Calculated properties

Task: estimate the DFT-PBE result for the (11-20) surface of La2IrAgSb2 (R3m) (4.7 Å film).
Answer: ionization potential 3.4 eV